Simulation summary

formula, space group, method, ΔHf [eV per atom]
Sr4S3, R-3m, r²SCAN, -2.09
TlFeBr3, Pnma, r²SCAN, -0.95